First-principles data

According to DFT (PBEsol), SrPdAl3 in I4mm has a ΔH_f of -0.5 eV/atom. At the DFT (PBEsol) level, NbSi2C3 in #156 shows a ΔH_f of -0.1 eV/atom. At the MACE-MPA-0 (machine-learned potential) level, WCrN2 in #8 shows a ΔH_f of -0.4 eV/atom. According to DFT (LDA), Ge2Pb3ZnO6 in #99 (remark: doubtful: it includes the strain energy of another functional's geometry) has a ΔH_f of -1.2 eV/atom.